tetragonal HfO2:Y,Nb (P42/nmc, 3.12% Y and 3.12% Nb relative to all cations) (zero external stress, random alloy modelled by one Hf30YNbO64 SQS) was studied in r2SCAN+rVV10, where its mean Bader charge of Y equals 2.26 e, its mean Bader charge of Hf equals 2.74 e, its mean Bader charge of Nb equals 2.84 e and its mean Bader charge of O equals -1.36 e.